amorphous In-Ga-Zn oxide (In:Ga:Zn = 1:4:1), Ga atom (bonded to 5 O; 3.52 Å from the defect) at an O vacancy (charge +2; the missing O was bonded to 1 In, 2 Ga and 1 Zn; nearest metals Ga at 1.9 Å, Zn at 2.2 Å, In at 2.3 Å, Ga at 2.4 Å and Ga at 3.5 Å) | HSE06 on r2SCAN geometries (remark: such values missed their lab check; a learned potential made the glass; includes a lasting rearrangement of the glass) | ⁷¹Ga C_Q 25.2 MHz
amorphous-phase InGaZnO₄, Ga atom (with a share of the trapped electrons; neighbours O at 1.92, 1.93 and 1.97 Å; nearest metal Zn at 2.63 Å; 1.55 Å from the defect) at an O vacancy holding one H (charge -1; as H on metal; the missing O was bonded to 1 In, 2 Ga and 1 Zn; nearest metals Ga at 1.5 Å, Zn at 1.7 Å, In at 2.4 Å, Ga at 2.5 Å and Ga at 2.9 Å) | r2SCAN meta-GGA (remark: such values missed their lab check; a learned potential made the glass; it may ionize in a larger cell; metals trap two of the electrons, and in HSE06 such forms are almost never as stable as charge +1) | ⁷¹Ga C_Q 21.7 MHz | quadrupole asymmetry parameter η 0.74
amorphous Ga-Zn oxide (Ga:Zn = 1:1), Ga atom (bonded to 4 O at 1.80 to 1.87 Å) (the lower in coupling of 2 such), defect-free, quenched sample 7 | LAK on r2SCAN geometries (remark: such values missed their lab check; a learned potential made the glass) | ⁷¹Ga C_Q -23.6 MHz
amorphous gallium zinc oxide with an atomic Ga:Zn ratio of 2:1, Ga atom (bonded to 4 O; 3.86 Å from the defect) at an O vacancy with two H 3.4 and 5.8 Å away (charge +2; as one H on metal and a hydroxyl; the missing O was bonded to 2 Ga and 1 Zn; the metals nearest to the vacant site are Ga at 1.7 Å, Ga at 2.0 Å, Zn at 2.2 Å, Ga at 3.3 Å and Zn at 3.4 Å) | r2SCAN meta-GGA (remark: such values missed their lab check; a learned potential made the glass; includes a lasting rearrangement of the glass) | ⁷¹Ga C_Q 22.1 MHz | quadrupole asymmetry parameter η 0.55